We ran harmonic transition-state theory on optB88-vdW//rev-vdW-DF2 on C2H5* dissociation to C2H4* + H* at the (10-15) surface of ruthenium (remark: the same calculation in rev-vdW-DF2 missed its lab check on barriers) and found that its log10 of the forward rate constant in s⁻¹ (200 °C) is 12.6, its log10 of the forward rate constant in s⁻¹ (300 °C) is 12.7, its log10 of the forward rate constant in s⁻¹ (400 °C) is 12.8 and its log10 of the backward rate constant in s⁻¹ (300 °C, per site at unit coverages) is 7.3.